According to r2SCAN molecular dynamics, a recoiling N atom in Si2N2O (sinoite structure, axes c < b < a, bonded to 3 Si, 200-atom cell at 0 K, kicked about 3° off [100], 59° from pointing at a bonded neighbour, on a line that passes 1.1 Å from the O atom 2.5 Å ahead, one trajectory after a recoil of 18.8 eV) has a number of vacant N sites left of 1, a number of vacant O sites left of 0.00, a number of vacant Si sites left of 0.00, a number of atoms left out of place (interstitial, shifted or on another element's site) of 2, a number of atoms that took a like atom's site of 0.00 and a final distance of the struck atom from its site of 4.7 Å.